Relaxed structures from a DFT study of these cases:
- H2 adsorbed on amorphous WO3 with 4.1 OH per nm² (a model of tungsten's native oxide), carrying the product of O-H* + Ru(EtCp)(NC4H4) → O-Ru(EtCp)* + pyrrole
- the reaction Ru(EtCp)* + H2 → RuH(EtCp)* + H* (with that H on an atom that held the fragment) on amorphous WO3 with 4.1 OH per nm² (a model of tungsten's native oxide), carrying the product of O-H* + Ru(EtCp)(NC4H4) → O-Ru(EtCp)* + pyrrole
- the reaction Ru(EtCp)* + H2 → RuH* + EtCpH on amorphous WO3 with 4.1 OH per nm² (a model of tungsten's native oxide), carrying the product of O-H* + Ru(EtCp)(NC4H4) → O-Ru(EtCp)* + pyrrole

They can include metastable forms and reference structures, such as a clean host or a free molecule. Learned potentials proposed many of the starting structures, and made any amorphous part.

A slab (C7H14O75RuW24), relaxed in r2SCAN+rVV10 with the first 41 atoms held:
121
Lattice="13 0 0 -6.5 11.2583 0 0 0 30" pbc="T T F"
O 9.265 6.312 6
O 4.03 7.802 6.834
O 5.082 1.396 6.901
O 6.802 7.093 6.996
W 8.525 6.497 7.505
O 9.619 2.319 7.848
W 5.19 7.299 7.954
O -4.59 11.031 8.09
O 8.461 4.839 8.161
O -3.351 7.589 8.39
W 5.209 1.922 8.495
O -0.436 8.037 8.542
O 4.078 3.421 8.591
O 6.772 2.964 8.651
O 0 2.267 8.779
O 4.562 5.848 8.786
O 1.914 5.646 9.039
W 8.707 3.062 9.056
O 5.324 8.605 9.173
O 6.236 0.538 9.312
O -2.498 9.728 9.434
O 3.776 1.086 9.534
O 7.17 6.813 9.628
W -1.751 8.041 9.59
W 3.144 4.679 9.686
W -3.952 10.958 9.659
O -5.116 9.355 10.006
O -2.032 6.262 10.066
O 8.383 1.628 10.191
O 9.856 3.882 10.182
O 2.038 3.284 10.321
W 0.402 2.379 10.408
O 1.269 0.734 10.642
W 6.707 8.163 10.662
O -0.513 4.042 10.75
W 7.045 0.512 11.014
O 11.819 1.503 11.228
O 2.555 7.682 11.188
O 1.342 10.29 11.179
O 3.686 5.254 11.292
O -0.996 8.367 11.286
O 5.694 9.823 11.365
W -1.935 4.926 11.472
O 5.247 7.286 11.632
O 5.369 0.18 11.735
O -3.509 10.41 11.776
O 9.208 5.725 11.965
O 7.692 7.839 12.203
W 5.105 11.244 12.229
O -1.007 6.121 12.448
W 3.579 7.037 12.362
O 7.216 1.671 12.509
O 3.246 1.703 12.644
O 3.449 10.981 12.726
O 10.646 3.768 12.792
W 3.884 0.154 12.941
O 0.597 2.866 12.969
W -0.732 8.167 13.165
O -2.745 7.743 13.305
W 8.786 6.753 13.355
O 0.992 8.668 13.38
O 2.396 5.976 13.494
O 3.564 8.442 13.583
O 12.562 0.054 13.697
O -1.377 9.709 13.66
O 7.242 5.846 14.08
O 5.306 0.928 14.238
O 4.66 5.872 14.16
W 6.81 1.886 14.33
O 8.605 2.863 14.278
O 7.932 0.009 14.452
O 6.081 3.472 14.453
O 9.71 5.512 14.543
W 2.396 9.769 14.451
O -3.725 10.915 14.507
W 0.673 3.264 14.648
O 2.558 3.503 14.848
W 10.112 3.669 14.799
O -0.678 7.156 14.819
O 10.861 1.809 14.916
O -0.96 4.059 14.934
H -1.45 6.569 14.909
O 8.246 8.177 14.858
W 3.072 5.317 15.143
O 3.962 10.449 15.334
H 0.45 5.859 15.378
O 1.071 5.109 15.544
W 6.09 5.465 15.467
O 0.38 1.774 15.597
W -4.639 9.788 15.597
W 11.758 0.465 15.762
O 1.811 8.994 15.871
O 6.714 10.421 16.076
O 7.123 1.807 16.242
O 4.441 4.68 16.22
H 2.303 7.562 16.224
O 2.879 6.747 16.266
O 6.166 6.904 16.363
O 9.787 3.785 16.534
H 7.696 1.13 16.617
H 7.189 3.449 16.608
O 7.18 4.44 16.707
O -3.733 9.616 17.028
O 11.392 0.794 17.386
H -0.891 6.008 17.542
H -3.051 7.583 17.74
Ru 8.9 4.964 17.901
H -1.115 3.517 17.974
H 0.521 4.118 18.288
C -3.324 6.819 18.453
C -0.519 4.169 18.614
C -1.02 5.607 18.553
C -2.453 5.783 18.941
H 7.514 7.288 18.854
C 8.378 6.672 19.055
H -0.407 6.242 19.204
H -0.562 3.772 19.629
C 9.754 4.965 19.809
C 8.423 5.521 19.887
H 10.081 4.059 20.298
H 7.598 5.105 20.445

A slab (C7H16O75RuW24), relaxed in r2SCAN+rVV10 with the first 41 atoms held:
123
Lattice="13 0 0 -6.5 11.2583 0 0 0 30" pbc="T T F"
O 9.265 6.312 6
O 4.03 7.802 6.834
O 5.082 1.396 6.901
O 6.802 7.093 6.996
W 8.525 6.497 7.505
O 9.619 2.319 7.848
W 5.19 7.299 7.954
O -4.59 11.031 8.09
O 8.461 4.839 8.161
O -3.351 7.589 8.39
W 5.209 1.922 8.495
O -0.436 8.037 8.542
O 4.078 3.421 8.591
O 6.772 2.964 8.651
O 0 2.267 8.779
O 4.562 5.848 8.786
O 1.914 5.646 9.039
W 8.707 3.062 9.056
O 5.324 8.605 9.173
O 6.236 0.538 9.312
O -2.498 9.728 9.434
O 3.776 1.086 9.534
O 7.17 6.813 9.628
W -1.751 8.041 9.59
W 3.144 4.679 9.686
W -3.952 10.958 9.659
O -5.116 9.355 10.006
O -2.032 6.262 10.066
O 8.383 1.628 10.191
O 9.856 3.882 10.182
O 2.038 3.284 10.321
W 0.402 2.379 10.408
O 1.269 0.734 10.642
W 6.707 8.163 10.662
O -0.513 4.042 10.75
W 7.045 0.512 11.014
O 11.819 1.503 11.228
O 2.555 7.682 11.188
O 1.342 10.29 11.179
O 3.686 5.254 11.292
O -0.996 8.367 11.286
O 5.694 9.824 11.366
W -1.937 4.922 11.477
O 5.247 7.285 11.629
O 5.371 0.184 11.737
O -3.507 10.411 11.775
O 9.207 5.729 11.969
O 7.687 7.841 12.207
W 5.105 11.245 12.23
O -1.008 6.122 12.448
W 3.58 7.036 12.36
O 7.225 1.673 12.511
O 3.248 1.707 12.639
O 3.449 10.978 12.726
O 10.64 3.774 12.796
W 3.881 0.157 12.94
O 0.599 2.866 12.966
W -0.733 8.169 13.162
O -2.747 7.748 13.302
W 8.785 6.756 13.358
O 0.991 8.668 13.378
O 2.397 5.975 13.491
O 3.565 8.44 13.583
O 12.561 0.055 13.699
O -1.378 9.711 13.659
O 7.239 5.842 14.075
O 5.306 0.926 14.233
O 4.66 5.868 14.158
W 6.808 1.884 14.326
O 8.596 2.886 14.303
O 7.933 0.008 14.45
O 6.068 3.467 14.446
W 2.397 9.768 14.449
O -3.728 10.927 14.505
W 0.674 3.265 14.645
O 9.707 5.528 14.558
W 10.107 3.683 14.824
O -0.681 7.152 14.814
O 10.856 1.809 14.914
O 2.557 3.501 14.853
O -0.963 4.058 14.93
H -1.449 6.557 14.883
O 8.247 8.184 14.865
W 3.074 5.318 15.14
O 3.959 10.448 15.336
H 0.453 5.868 15.351
O 1.068 5.116 15.527
W 6.095 5.452 15.465
O 0.377 1.778 15.598
W -4.645 9.801 15.596
W 11.749 0.472 15.762
O 1.812 8.99 15.869
O 6.708 10.426 16.079
O 7.108 1.785 16.241
O 4.442 4.679 16.219
H 2.307 7.563 16.217
O 2.878 6.743 16.268
O 6.181 6.889 16.365
O 9.797 3.811 16.547
H 7.685 1.102 16.597
H 7.164 3.428 16.58
O 7.186 4.416 16.68
O -3.741 9.634 17.029
H -1.064 5.61 17.097
H -3.203 7.225 17.061
O 11.383 0.802 17.387
C -3.392 6.682 17.973
Ru 8.83 4.694 18.125
H -1.143 3.37 18.244
H 0.491 4.047 18.217
C -1.067 5.537 18.187
H -0.411 6.342 18.542
H 7.494 7.232 18.467
H 8.554 3.001 18.62
C -0.516 4.183 18.613
C -2.449 5.838 18.664
C 8.403 6.72 18.747
H 7.934 3.464 18.982
H -0.451 4.097 19.699
C 9.908 5.35 19.843
C 8.581 5.91 19.898
H -2.655 4.681 20.569
H 7.846 5.734 20.667

A slab (C7H16O75RuW24), relaxed in r2SCAN+rVV10 with the first 41 atoms held:
123
Lattice="13 0 0 -6.5 11.2583 0 0 0 30" pbc="T T F"
O 9.265 6.312 6
O 4.03 7.802 6.834
O 5.082 1.396 6.901
O 6.802 7.093 6.996
W 8.525 6.497 7.505
O 9.619 2.319 7.848
W 5.19 7.299 7.954
O -4.59 11.031 8.09
O 8.461 4.839 8.161
O -3.351 7.589 8.39
W 5.209 1.922 8.495
O -0.436 8.037 8.542
O 4.078 3.421 8.591
O 6.772 2.964 8.651
O 0 2.267 8.779
O 4.562 5.848 8.786
O 1.914 5.646 9.039
W 8.707 3.062 9.056
O 5.324 8.605 9.173
O 6.236 0.538 9.312
O -2.498 9.728 9.434
O 3.776 1.086 9.534
O 7.17 6.813 9.628
W -1.751 8.041 9.59
W 3.144 4.679 9.686
W -3.952 10.958 9.659
O -5.116 9.355 10.006
O -2.032 6.262 10.066
O 8.383 1.628 10.191
O 9.856 3.882 10.182
O 2.038 3.284 10.321
W 0.402 2.379 10.408
O 1.269 0.734 10.642
W 6.707 8.163 10.662
O -0.513 4.042 10.75
W 7.045 0.512 11.014
O 11.819 1.503 11.228
O 2.555 7.682 11.188
O 1.342 10.29 11.179
O 3.686 5.254 11.292
O -0.996 8.367 11.286
O 5.693 9.824 11.364
W -1.937 4.922 11.476
O 5.246 7.286 11.63
O 5.372 0.183 11.736
O -3.507 10.411 11.774
O 9.206 5.731 11.966
O 7.686 7.844 12.209
W 5.103 11.244 12.229
O -1.009 6.121 12.45
W 3.579 7.036 12.36
O 7.226 1.671 12.512
O 3.25 1.708 12.633
O 3.447 10.978 12.726
O 10.636 3.773 12.794
W 3.882 0.158 12.938
O 0.599 2.858 12.959
W -0.734 8.168 13.163
O -2.747 7.749 13.299
W 8.786 6.757 13.356
O 0.991 8.669 13.379
O 2.391 5.976 13.49
O 3.563 8.439 13.585
O 12.558 0.054 13.698
O -1.378 9.711 13.66
O 7.237 5.844 14.07
O 4.657 5.861 14.147
O 5.305 0.926 14.234
W 6.807 1.884 14.327
O 8.596 2.885 14.308
O 6.068 3.467 14.443
W 2.394 9.767 14.45
O 7.932 0.007 14.452
O -3.732 10.931 14.499
W 0.674 3.261 14.637
O 9.706 5.529 14.553
O 2.557 3.498 14.838
W 10.107 3.683 14.825
O -0.683 7.154 14.818
O 10.855 1.81 14.919
O -0.961 4.059 14.916
H -1.445 6.551 14.886
O 8.255 8.183 14.872
W 3.072 5.314 15.135
O 3.957 10.446 15.336
H 0.454 5.857 15.377
O 1.071 5.104 15.541
W 6.092 5.454 15.456
O 0.378 1.777 15.592
W -4.643 9.805 15.594
W 11.748 0.469 15.762
O 1.807 8.99 15.87
O 6.707 10.424 16.076
O 7.106 1.788 16.242
O 4.44 4.677 16.213
H 2.308 7.564 16.21
O 2.882 6.745 16.257
O 6.165 6.896 16.349
O 9.804 3.824 16.548
H 7.683 1.106 16.601
H 7.17 3.439 16.583
O 7.187 4.427 16.675
H -3.169 7.225 16.956
O -3.736 9.65 17.026
H -1.049 5.269 17.17
O 11.388 0.795 17.388
H -0.425 7.612 17.782
C -3.371 6.725 17.89
Ru 8.838 4.749 18.11
H 0.905 6.503 18.132
C -1.05 5.575 18.218
H 7.512 7.305 18.328
C -0.115 6.773 18.408
H 8.56 3.068 18.649
C -2.445 5.903 18.629
C 8.414 6.801 18.642
H -0.698 4.715 18.793
H 7.95 3.544 19.008
H -0.11 7.108 19.447
C -3.109 5.471 19.818
C 8.566 6.037 19.828
H -2.677 4.833 20.575
H 7.816 5.898 20.591

A slab (C7H14O75RuW24), relaxed in r2SCAN+rVV10 with the first 41 atoms held:
121
Lattice="13 0 0 -6.5 11.2583 0 0 0 30" pbc="T T F"
O 9.265 6.312 6
O 4.03 7.802 6.834
O 5.082 1.396 6.901
O 6.802 7.093 6.996
W 8.525 6.497 7.505
O 9.619 2.319 7.848
W 5.19 7.299 7.954
O -4.59 11.031 8.09
O 8.461 4.839 8.161
O -3.351 7.589 8.39
W 5.209 1.922 8.495
O -0.436 8.037 8.542
O 4.078 3.421 8.591
O 6.772 2.964 8.651
O 0 2.267 8.779
O 4.562 5.848 8.786
O 1.914 5.646 9.039
W 8.707 3.062 9.056
O 5.324 8.605 9.173
O 6.236 0.538 9.312
O -2.498 9.728 9.434
O 3.776 1.086 9.534
O 7.17 6.813 9.628
W -1.751 8.041 9.59
W 3.144 4.679 9.686
W -3.952 10.958 9.659
O -5.116 9.355 10.006
O -2.032 6.262 10.066
O 8.383 1.628 10.191
O 9.856 3.882 10.182
O 2.038 3.284 10.321
W 0.402 2.379 10.408
O 1.269 0.734 10.642
W 6.707 8.163 10.662
O -0.513 4.042 10.75
W 7.045 0.512 11.014
O 11.819 1.503 11.228
O 2.555 7.682 11.188
O 1.342 10.29 11.179
O 3.686 5.254 11.292
O -0.996 8.367 11.286
O 5.694 9.823 11.365
W -1.936 4.925 11.473
O 5.248 7.286 11.632
O 5.369 0.18 11.735
O -3.509 10.41 11.777
O 9.209 5.726 11.966
O 7.694 7.84 12.203
W 5.105 11.244 12.23
O -1.007 6.121 12.448
W 3.579 7.037 12.361
O 7.216 1.671 12.508
O 3.246 1.703 12.645
O 3.45 10.981 12.726
O 10.646 3.769 12.793
W 3.884 0.154 12.941
O 0.595 2.869 12.971
W -0.731 8.166 13.165
O -2.744 7.74 13.311
W 8.784 6.753 13.356
O 0.992 8.667 13.379
O 2.396 5.976 13.492
O 3.564 8.442 13.583
O 12.563 0.054 13.697
O -1.378 9.708 13.658
O 7.24 5.846 14.078
O 5.306 0.926 14.238
O 4.659 5.873 14.159
W 6.81 1.886 14.329
O 8.604 2.862 14.277
O 7.933 0.008 14.452
O 6.079 3.472 14.451
O 9.706 5.51 14.547
W 2.397 9.77 14.451
O -3.725 10.914 14.508
W 0.671 3.266 14.65
W 10.11 3.669 14.801
O -0.673 7.155 14.821
O 10.861 1.808 14.914
O 2.556 3.504 14.852
O -0.964 4.059 14.937
H -1.449 6.574 14.915
O 8.242 8.178 14.856
W 3.07 5.319 15.142
O 3.962 10.448 15.334
H 0.448 5.865 15.367
O 1.068 5.114 15.537
W 6.088 5.464 15.467
O 0.379 1.775 15.599
W -4.64 9.788 15.597
W 11.757 0.467 15.762
O 1.811 8.993 15.871
O 6.714 10.423 16.078
O 7.123 1.808 16.242
O 4.44 4.681 16.219
H 2.303 7.563 16.224
O 2.878 6.746 16.267
O 6.168 6.902 16.364
O 9.784 3.779 16.537
H 7.703 1.137 16.615
H 7.186 3.445 16.605
O 7.178 4.437 16.706
O -3.732 9.613 17.027
O 11.389 0.797 17.385
H -0.927 6.02 17.521
H -3.101 7.584 17.769
Ru 8.891 4.948 17.91
H -1.104 3.528 17.982
H 0.527 4.161 18.26
C -1.035 5.626 18.537
C -3.357 6.808 18.477
C -0.508 4.198 18.604
C -2.464 5.78 18.945
H 7.48 7.241 18.904
C 8.355 6.635 19.09
H -0.423 6.278 19.173
H -0.526 3.812 19.625
C 9.763 4.94 19.81
C 8.424 5.474 19.905
H 10.108 4.033 20.285
H 7.611 5.039 20.466

A slab (C7H16O75RuW24), relaxed in r2SCAN+rVV10 with the first 41 atoms held:
123
Lattice="13 0 0 -6.5 11.2583 0 0 0 30" pbc="T T F"
O 9.265 6.312 6
O 4.03 7.802 6.834
O 5.082 1.396 6.901
O 6.802 7.093 6.996
W 8.525 6.497 7.505
O 9.619 2.319 7.848
W 5.19 7.299 7.954
O -4.59 11.031 8.09
O 8.461 4.839 8.161
O -3.351 7.589 8.39
W 5.209 1.922 8.495
O -0.436 8.037 8.542
O 4.078 3.421 8.591
O 6.772 2.964 8.651
O 0 2.267 8.779
O 4.562 5.848 8.786
O 1.914 5.646 9.039
W 8.707 3.062 9.056
O 5.324 8.605 9.173
O 6.236 0.538 9.312
O -2.498 9.728 9.434
O 3.776 1.086 9.534
O 7.17 6.813 9.628
W -1.751 8.041 9.59
W 3.144 4.679 9.686
W -3.952 10.958 9.659
O -5.116 9.355 10.006
O -2.032 6.262 10.066
O 8.383 1.628 10.191
O 9.856 3.882 10.182
O 2.038 3.284 10.321
W 0.402 2.379 10.408
O 1.269 0.734 10.642
W 6.707 8.163 10.662
O -0.513 4.042 10.75
W 7.045 0.512 11.014
O 11.819 1.503 11.228
O 2.555 7.682 11.188
O 1.342 10.29 11.179
O 3.686 5.254 11.292
O -0.996 8.367 11.286
O 5.694 9.824 11.366
W -1.937 4.923 11.477
O 5.246 7.286 11.63
O 5.372 0.184 11.736
O -3.507 10.411 11.775
O 9.207 5.729 11.968
O 7.687 7.843 12.207
W 5.104 11.245 12.23
O -1.009 6.122 12.448
W 3.579 7.037 12.36
O 7.226 1.671 12.511
O 3.247 1.706 12.639
O 3.449 10.978 12.727
O 10.64 3.774 12.796
W 3.881 0.156 12.941
O 0.598 2.865 12.967
W -0.733 8.169 13.162
O -2.747 7.748 13.302
W 8.786 6.756 13.358
O 0.991 8.67 13.378
O 2.394 5.975 13.49
O 3.564 8.44 13.584
O 12.56 0.055 13.699
O -1.378 9.711 13.66
O 7.238 5.842 14.072
O 5.305 0.926 14.233
O 4.658 5.867 14.154
W 6.808 1.884 14.326
O 8.596 2.885 14.302
O 6.069 3.467 14.445
W 2.397 9.768 14.449
O 7.933 0.008 14.452
O -3.729 10.927 14.504
W 0.673 3.264 14.646
O 9.706 5.528 14.556
W 10.106 3.683 14.824
O -0.681 7.152 14.814
O 10.856 1.809 14.916
O 2.557 3.5 14.852
O -0.964 4.058 14.93
H -1.448 6.555 14.882
O 8.248 8.183 14.866
W 3.073 5.317 15.139
O 3.959 10.447 15.336
H 0.453 5.867 15.353
O 1.068 5.114 15.529
W 6.094 5.454 15.461
O 0.377 1.778 15.599
W -4.644 9.801 15.596
W 11.749 0.471 15.763
O 1.812 8.989 15.869
O 6.708 10.426 16.08
O 7.107 1.788 16.241
O 4.442 4.679 16.217
H 2.307 7.563 16.216
O 2.878 6.743 16.266
O 6.177 6.893 16.359
O 9.794 3.815 16.546
H 7.684 1.107 16.601
H 7.166 3.434 16.58
O 7.187 4.422 16.677
H -3.163 7.218 17.032
O -3.74 9.635 17.028
H -1.042 5.584 17.116
O 11.383 0.8 17.388
C -3.368 6.691 17.95
Ru 8.831 4.711 18.119
C -1.058 5.522 18.206
H -1.16 3.357 18.278
H 0.482 4.014 18.272
H 7.519 7.268 18.41
H 8.563 3.028 18.649
H -0.397 6.322 18.562
C -0.53 4.166 18.651
C -2.443 5.844 18.663
C 8.419 6.752 18.708
H 7.927 3.492 18.98
H -0.483 4.087 19.738
C 9.894 5.378 19.839
C 8.572 5.955 19.871
H -2.686 4.714 20.579
H 7.826 5.8 20.635

A slab (C7H16O75RuW24), relaxed in r2SCAN+rVV10 with the first 41 atoms held:
123
Lattice="13 0 0 -6.5 11.2583 0 0 0 30" pbc="T T F"
O 9.265 6.312 6
O 4.03 7.802 6.834
O 5.082 1.396 6.901
O 6.802 7.093 6.996
W 8.525 6.497 7.505
O 9.619 2.319 7.848
W 5.19 7.299 7.954
O -4.59 11.031 8.09
O 8.461 4.839 8.161
O -3.351 7.589 8.39
W 5.209 1.922 8.495
O -0.436 8.037 8.542
O 4.078 3.421 8.591
O 6.772 2.964 8.651
O 0 2.267 8.779
O 4.562 5.848 8.786
O 1.914 5.646 9.039
W 8.707 3.062 9.056
O 5.324 8.605 9.173
O 6.236 0.538 9.312
O -2.498 9.728 9.434
O 3.776 1.086 9.534
O 7.17 6.813 9.628
W -1.751 8.041 9.59
W 3.144 4.679 9.686
W -3.952 10.958 9.659
O -5.116 9.355 10.006
O -2.032 6.262 10.066
O 8.383 1.628 10.191
O 9.856 3.882 10.182
O 2.038 3.284 10.321
W 0.402 2.379 10.408
O 1.269 0.734 10.642
W 6.707 8.163 10.662
O -0.513 4.042 10.75
W 7.045 0.512 11.014
O 11.819 1.503 11.228
O 2.555 7.682 11.188
O 1.342 10.29 11.179
O 3.686 5.254 11.292
O -0.996 8.367 11.286
O 5.69 9.828 11.335
W -1.932 4.912 11.493
O 5.27 7.289 11.641
O 5.373 0.178 11.733
O -3.508 10.42 11.771
O 9.223 5.722 12.062
O 7.729 7.886 12.212
W 5.116 11.238 12.229
W 3.582 7.036 12.359
O 7.228 1.664 12.509
O -1.003 6.124 12.454
O 3.272 1.737 12.595
O 3.463 10.955 12.722
O 10.653 3.777 12.812
W 3.881 0.183 12.924
O 0.582 2.869 12.947
W -0.734 8.165 13.161
W 8.746 6.804 13.377
O -2.722 7.698 13.394
O 0.985 8.673 13.368
O 2.372 5.979 13.461
O 3.561 8.427 13.584
O -1.403 9.7 13.645
O 6.103 11.243 13.682
O 7.187 5.892 14.012
O 4.627 5.845 14.102
O 5.301 0.913 14.238
W 6.793 1.897 14.316
O 8.57 2.922 14.275
O 6.03 3.467 14.374
O 7.94 0.009 14.45
W 2.39 9.765 14.451
O -3.769 10.99 14.465
W 0.645 3.268 14.626
O 10.878 1.757 14.75
O 2.533 3.486 14.846
O 9.598 5.534 14.761
O -0.621 7.16 14.837
W 10.084 3.649 14.875
O -0.997 4.056 14.933
O 8.229 8.23 14.873
H -1.421 6.627 14.984
W 3.053 5.303 15.102
H 0.439 5.894 15.235
O 3.955 10.423 15.331
O 1.045 5.131 15.442
W 6.069 5.464 15.419
O 0.369 1.777 15.572
W -4.661 9.866 15.573
W 11.731 0.477 15.712
O 1.799 8.972 15.861
O 6.698 10.448 16.104
O 7.123 1.837 16.224
O 4.442 4.666 16.174
O 2.863 6.715 16.246
H 2.301 7.543 16.197
O 6.098 6.906 16.317
H 7.259 3.455 16.534
O 7.257 4.454 16.534
H 7.835 1.294 16.581
O 9.888 3.266 16.622
Ru 9.342 5.237 16.91
O -3.716 9.747 16.984
H -2.318 7.779 17.087
O 11.337 0.867 17.313
H -0.194 6.094 17.3
H -0.696 3.572 17.554
C -2.771 7.012 17.699
H 8.082 7.671 17.863
C 8.857 6.961 18.093
H 0.883 4.071 18.195
C -0.603 5.641 18.204
C -2.075 5.875 18.234
C -0.197 4.177 18.311
C 8.69 5.769 18.878
C 9.943 5.114 18.964
H -0.167 6.206 19.037
H -0.461 3.758 19.284
H 7.755 5.405 19.275
H -2.118 9.554 19.303
H 10.113 4.149 19.417
H -1.705 9.309 19.87

A slab (C7H14O75RuW24), relaxed in r2SCAN+rVV10 with the first 41 atoms held:
121
Lattice="13 0 0 -6.5 11.2583 0 0 0 30" pbc="T T F"
O 9.265 6.312 6
O 4.03 7.802 6.834
O 5.082 1.396 6.901
O 6.802 7.093 6.996
W 8.525 6.497 7.505
O 9.619 2.319 7.848
W 5.19 7.299 7.954
O -4.59 11.031 8.09
O 8.461 4.839 8.161
O -3.351 7.589 8.39
W 5.209 1.922 8.495
O -0.436 8.037 8.542
O 4.078 3.421 8.591
O 6.772 2.964 8.651
O 0 2.267 8.779
O 4.562 5.848 8.786
O 1.914 5.646 9.039
W 8.707 3.062 9.056
O 5.324 8.605 9.173
O 6.236 0.538 9.312
O -2.498 9.728 9.434
O 3.776 1.086 9.534
O 7.17 6.813 9.628
W -1.751 8.041 9.59
W 3.144 4.679 9.686
W -3.952 10.958 9.659
O -5.116 9.355 10.006
O -2.032 6.262 10.066
O 8.383 1.628 10.191
O 9.856 3.882 10.182
O 2.038 3.284 10.321
W 0.402 2.379 10.408
O 1.269 0.734 10.642
W 6.707 8.163 10.662
O -0.513 4.042 10.75
W 7.045 0.512 11.014
O 11.819 1.503 11.228
O 2.555 7.682 11.188
O 1.342 10.29 11.179
O 3.686 5.254 11.292
O -0.996 8.367 11.286
O 5.69 9.828 11.335
W -1.932 4.912 11.493
O 5.27 7.289 11.641
O 5.373 0.179 11.732
O -3.508 10.421 11.771
O 9.224 5.721 12.063
O 7.73 7.886 12.212
W 5.116 11.238 12.229
W 3.582 7.036 12.359
O 7.228 1.664 12.509
O -1.003 6.124 12.453
O 3.27 1.735 12.597
O 3.464 10.955 12.722
O 10.654 3.778 12.813
W 3.881 0.182 12.925
O 0.581 2.872 12.949
W -0.734 8.164 13.161
W 8.746 6.804 13.378
O -2.722 7.699 13.395
O 0.986 8.672 13.367
O 2.373 5.978 13.461
O 3.562 8.427 13.584
O -1.402 9.7 13.645
O 6.103 11.244 13.682
O 7.187 5.891 14.011
O 4.628 5.845 14.103
O 5.302 0.913 14.237
W 6.794 1.897 14.316
O 8.57 2.923 14.272
O 6.031 3.467 14.375
O 7.94 0.008 14.45
W 2.391 9.765 14.451
O -3.768 10.987 14.465
W 0.645 3.27 14.628
O 10.878 1.757 14.751
O 2.533 3.487 14.85
O 9.597 5.534 14.764
O -0.621 7.159 14.838
W 10.083 3.65 14.876
O -0.998 4.056 14.937
O 8.226 8.227 14.871
H -1.42 6.627 14.983
W 3.054 5.304 15.103
H 0.438 5.897 15.231
O 3.956 10.423 15.331
O 1.044 5.134 15.44
W 6.069 5.464 15.419
O 0.369 1.777 15.573
W -4.662 9.863 15.573
W 11.731 0.477 15.713
O 1.799 8.972 15.861
O 6.698 10.447 16.104
O 7.125 1.836 16.223
O 4.443 4.667 16.175
O 2.863 6.715 16.248
H 2.3 7.543 16.197
O 6.101 6.905 16.318
H 7.264 3.457 16.535
O 7.26 4.455 16.534
H 7.831 1.286 16.581
O 9.881 3.265 16.622
Ru 9.343 5.237 16.913
O -3.718 9.741 16.983
H -2.307 7.773 17.098
O 11.337 0.867 17.314
H -0.192 6.071 17.302
H -0.713 3.552 17.553
C -2.763 7.006 17.708
H 8.093 7.675 17.87
C 8.865 6.961 18.102
H 0.873 4.04 18.188
C -0.602 5.62 18.206
C -2.072 5.864 18.239
C -0.206 4.153 18.309
C 8.692 5.768 18.881
C 9.941 5.106 18.967
H -0.16 6.18 19.04
H -0.468 3.734 19.282
H 7.753 5.405 19.274
H 10.107 4.138 19.417

A slab (C7H14O75RuW24), relaxed in r2SCAN+rVV10 with the first 41 atoms held:
121
Lattice="13 0 0 -6.5 11.2583 0 0 0 30" pbc="T T F"
O 9.265 6.312 6
O 4.03 7.802 6.834
O 5.082 1.396 6.901
O 6.802 7.093 6.996
W 8.525 6.497 7.505
O 9.619 2.319 7.848
W 5.19 7.299 7.954
O -4.59 11.031 8.09
O 8.461 4.839 8.161
O -3.351 7.589 8.39
W 5.209 1.922 8.495
O -0.436 8.037 8.542
O 4.078 3.421 8.591
O 6.772 2.964 8.651
O 0 2.267 8.779
O 4.562 5.848 8.786
O 1.914 5.646 9.039
W 8.707 3.062 9.056
O 5.324 8.605 9.173
O 6.236 0.538 9.312
O -2.498 9.728 9.434
O 3.776 1.086 9.534
O 7.17 6.813 9.628
W -1.751 8.041 9.59
W 3.144 4.679 9.686
W -3.952 10.958 9.659
O -5.116 9.355 10.006
O -2.032 6.262 10.066
O 8.383 1.628 10.191
O 9.856 3.882 10.182
O 2.038 3.284 10.321
W 0.402 2.379 10.408
O 1.269 0.734 10.642
W 6.707 8.163 10.662
O -0.513 4.042 10.75
W 7.045 0.512 11.014
O 11.819 1.503 11.228
O 2.555 7.682 11.188
O 1.342 10.29 11.179
O 3.686 5.254 11.292
O -0.996 8.367 11.286
O 5.698 9.823 11.376
W -1.936 4.922 11.482
O 5.25 7.284 11.63
O 5.37 0.199 11.74
O -3.503 10.408 11.781
O 9.214 5.733 11.963
O 7.698 7.848 12.201
W 5.101 11.247 12.231
O -1.003 6.122 12.448
W 3.58 7.037 12.36
O 7.248 1.662 12.518
O 3.237 1.693 12.669
O 3.446 10.984 12.727
O 10.638 3.781 12.811
W 3.885 0.146 12.952
O 0.59 2.857 12.962
W -0.718 8.17 13.16
W 8.789 6.764 13.35
O -2.737 7.746 13.312
O 1.004 8.677 13.373
O 2.39 5.98 13.488
O 3.573 8.442 13.582
O 12.547 0.076 13.704
O -1.366 9.712 13.653
O 7.243 5.838 14.051
O 4.656 5.864 14.139
O 5.317 0.92 14.239
W 6.819 1.877 14.328
O 8.614 2.877 14.341
O 6.079 3.461 14.421
O 7.944 0.009 14.47
W 2.409 9.769 14.455
O -3.699 10.893 14.53
W 0.675 3.257 14.64
O 9.706 5.53 14.554
O 2.558 3.495 14.824
W 10.114 3.703 14.85
O -0.651 7.171 14.813
O 8.231 8.17 14.848
O -0.958 4.059 14.933
H -1.44 6.616 14.943
O 10.851 1.827 14.992
W 3.071 5.31 15.13
O 3.974 10.446 15.337
W 6.091 5.447 15.433
H 0.455 5.846 15.395
O 1.078 5.095 15.539
O 0.384 1.775 15.601
W -4.624 9.765 15.613
W 11.765 0.466 15.78
O 1.824 8.982 15.87
O 6.738 10.421 16.074
O 4.442 4.664 16.196
H 2.316 7.558 16.212
O 7.096 1.801 16.251
O 2.883 6.734 16.261
O 6.177 6.876 16.347
H 7.685 1.142 16.633
H 7.173 3.407 16.568
O 9.814 3.875 16.589
O 7.175 4.404 16.652
O -3.725 9.55 17.047
H -1.26 5.745 17.087
O 11.425 0.747 17.418
H -1.297 7.406 17.699
H 0.175 6.449 17.846
C -0.914 6.402 17.888
Ru 8.757 4.893 17.998
H -3.597 7.627 18.287
C -3.824 6.745 18.87
H 6.939 6.845 19.011
C -1.381 5.857 19.231
C 7.857 6.338 19.265
H -0.964 4.86 19.398
C -2.867 5.783 19.357
C 7.977 5.094 19.945
C 9.377 4.749 19.994
H -1.001 6.493 20.04
H 7.163 4.493 20.323
H 9.788 3.844 20.417
